Simulation summary

CsBe4As3 (No. 123)
functional: r²SCAN
high-frequency dielectric constant ε∞ (r2SCAN): 7.80